crystal, functional, E_ads of the last O atoms [eV], mean adsorption energy of oxygen [eV]
oxygen adsorbed on +2%-strained Ru(0001) after dosing 30 L O2 at 400 K, the mean of r2SCAN and BEEF-vdW, -2.01, -2.48
chemisorbed O on 1 ML Pt/Ru(0001) after dosing 3 L of O2 at 400 K, r2SCAN (VASP), -0.43, -0.37
"oxygen on Ti(0001), after 300 L of O2 at 600 K", BEEF-vdW (VASP), -4.21, -5.20
"oxygen on a monolayer of Rh on Ir(111), after 4.9 L of O2 at 450 K", BEEF-vdW (VASP), -1.34, -1.63
"oxygen on W(110), after 1.38 L of O2 at 300 K", "BEEF-vdW (VASP, hop ceiling: 3, runs: 64)", -3.92, -3.94